Simulation summary

Task: estimate the PBEsol result for Au_3 on clean RuO2(110) (before reaction with the surface) (remark: the same calculation in r2SCAN+rVV10 missed its lab check; the slab's magnetism may be an artefact).
Answer: energy of the heaped or upright form less the flat-lying form -0.22 eV

Q: What does transition-state theory on RPBE//r²SCAN+rVV10 give for the reaction BCl* → B* + Cl* (decomposition of an adsorbed fragment; the group's Cl moves to a surface Ge atom that is bonded to its site) bridging neighbouring atoms of two dimers in one row (Ge and Ge) on otherwise uncovered germanium (001) surface with 2×1 periodicity (slab model with a 2.56 nm² lateral cell) (remark: r2SCAN+rVV10 missed its lab check on barriers; the reference surface relaxed to a lower form; the surface rearranged as it relaxed)?
A: The log10 of the rate constant of crossing the barrier in s⁻¹ (300 °C) is 0.5, the log10 of the rate constant of crossing the barrier in s⁻¹ (400 °C) is 2.3 and the log10 of the rate constant of crossing the barrier in s⁻¹ (500 °C) is 3.7.